Calculated properties

PET-OMat-S (machine-learned potential) run on RuNi (space group P4/mmm) finished: enthalpy of mixing ΔH_mix with respect to pure Fm-3m nickel and Fm-3m ruthenium = 112.7 meV per atom